Simulation summary

Formula & Symmetry & System & Theory & Theoretical smallest direct gap [eV] \\
\hline
CaMgSe2 & R-3m & - & HSE06 & 3.613 \\
Sr$_{2}$ThLi$_{2}$Se$_{5}$ & C2/m & fixed Sr$_{2}$ThLi$_{2}$S$_{5}$ cell & HSE06 & 2.040 \\